Simulation summary

InGaZnO4 in the amorphous phase, 17 O atoms (those within 4 Å of the defect) at an O vacancy with one H 2.6 Å away (charge -1; as H on metal; the missing O was bonded to 1 In, 1 Ga and 1 Zn; the metals nearest to the vacant site are In at 1.5 Å, Ga at 1.6 Å, Ga at 2.6 Å, Ga at 3.5 Å and Ga at 3.6 Å) by r2SCAN (remark: not checked against measurements; a learned potential made the glass; the structure isn't a minimum in HSE06; metals trap two of the electrons, and in HSE06 such forms are almost never as stable as charge +1; without the cell's charged background, about 0.2 eV higher per unit of positive charge) → mean initial-state chemical shift in O 1s binding energy with respect to the same sites in the defect-free host -0.21 eV